Within DFT (r2SCAN), a Zr dopant on a Ru site (Zr_{Ru}) in RuAl2 (I4/mmm, #139) (1 in every 9 substituted) (remark: doubtful: the moment doesn't fit the electron count, so bands are partly filled on this k-mesh) is found to have a net magnetic moment of the simulation cell (spin only) of 2.371 μB and a maximum local spin moment of 0.782 μB. Within DFT (r2SCAN), W2Rh9Zn (P4/mmm, #123) is found to have a unit-cell edge length a of 3.827 Å and a unit cell dimension c of 11.45 Å. a (10-11)-oriented Co2AgSn4 surface (R-3m, #166) (film thickness 10.7 Å) was studied in DFT-PBEsol, where its average DOS within approximately ±0.2 eV of the Fermi level equals 0.767 states/eV per atom. Mn substituting for V in V2Ru3 (I4/mmm) (1 in 10) was studied in r²SCAN+rVV10, where its substitution energy E_sub equals 0.26 eV. Within HISS, a (101)-oriented MgRu2Al3 surface (P4/mmm, #123) (film thickness 11.7 Å) (remark: doubtful: it includes the strain energy of another functional's geometry) is found to have a surface formation energy of 2.37 J/m2. Within DFT-PBEsol, a (001)-oriented Fe2Ni surface (Cmcm, #63) (film thickness 8.5 Å) is found to have a ⟨dNN⟩ of 2.426 Å, a geometric slab thickness excluding atomic radii of 6.838 Å and a shortest interatomic contact of 2.410 Å. PtSiS3 (C2/m, #12) was studied in r²SCAN+rVV10, where its hole effective mass (harmonic mean over directions) equals 0.974 m_e and its median optical transition energy equals 5.826 eV. Within DFT-PBEsol, Ta2Co2Al (P4/mbm) is found to have an average DOS within approximately ±0.2 eV of the Fermi level of 0.609 states/eV per atom. A Zn dopant on a Ge site (Zn_{Ge}) in Hf2Ti2GeSi7 (C2, #5) (1 in every 4 substituted) was studied in DFT-PBEsol, where its substitution energy E_sub equals 0.97 eV. Within DFT (r2SCAN), a (110)-oriented FeN4 surface (P-1, #2) (film thickness 3.6 Å) is found to have an electron affinity of 4.83 eV. A Fe dopant on an Al site (Fe_{Al}) (site 2 of 2) in V8Al4CN3 (P-3m1, #164) (dopant: Fe, 25%) was studied in DFT (r2SCAN), where its average DOS within approximately ±0.4 eV of the Fermi level equals 0.624 states/eV per atom, its spin polarisation in the vicinity of the Fermi level equals -1.91 %, its net magnetic moment of the simulation cell (spin only) equals 1.741 μB and its maximum local spin moment equals 2.750 μB. Nb2VGa3F18 (P-1, #2) was studied in DFT-PBEsol, where its mean nearest-neighbour (NN) distance of vanadium for a coordination number of 6 equals 1.800 Å. Within DFT (r2SCAN), a (11-20)-oriented LiSrP surface (P-6m2, #187) (film thickness 4.2 Å) is found to have a surface formation energy of 0.66 J/m2. a (010)-oriented FrHPo surface (Amm2, #38) (film thickness 9.4 Å) was studied in DFT (r2SCAN), where its surface formation energy equals 0.17 J/m2. Within rev-vdW-DF2, S substituting for Te (site 1 of 3) in HfTe3 (P21/m) (1 in 24) (remark: doubtful: it includes the strain energy of another functional's geometry) is found to have a substitution energy E_sub of -0.81 eV. a (110)-oriented WMo2Ge4Si2 surface (Fmm2, #42) (film thickness 8.0 Å) was studied in DFT (LDA), where its E_vac − EF equals 4.94 eV.